DFT results

hexagonal TaN (space group P-62m, No. 189), He_i migration
functional: RPBE on rescaled r²SCAN geometries
remark: not checked against measurements
migration energy Em along [001] excluding zero-point energy: 0.12 eV
energy barrier for [001] diffusion with zero-point vibrational energy from r2SCAN: 0.14 eV

orthorhombic Mo2C (space group Pbcn, No. 60), B_i migration
functional: PBEsol on rescaled r²SCAN geometries
remark: not checked against measurements
migration energy Em along [001] excluding zero-point energy: 2.26 eV
energy barrier for [001] diffusion with zero-point vibrational energy from r2SCAN: 2.23 eV

tetragonal Ru2Al3 (space group I4/mmm, No. 139), C_i migration
functional: r²SCAN
remark: not checked against measurements
migration energy Em along [001] excluding zero-point energy: 1.94 eV
zero-point-corrected activation energy for migration in the [001] direction: 1.92 eV

hexagonal Ti5Si3 (space group P63/mcm, No. 193), F_i migration
functional: r²SCAN
remark: not checked against measurements
migration energy Em along [001] excluding zero-point energy: 1.87 eV
zero-point-corrected activation energy for migration in the [001] direction: 1.87 eV

hexagonal Ta5N6 (space group P63/mcm, No. 193), F_i migration
functional: r²SCAN
remark: not checked against measurements; the real crystal is probably full of vacancies, unlike this ideal one
migration energy Em along [001] excluding zero-point energy: 2.44 eV
zero-point-corrected activation energy for migration in the [001] direction: 2.47 eV